Calculations on LiBa2Mg2Al5N8 in P-1 with HSE06 yield a net spin moment of 0.0 μB per atom.
With r2SCAN+rVV10, we obtain for AgAl₅S₈ in Pmma a heat of formation of -1.2 eV atom⁻¹.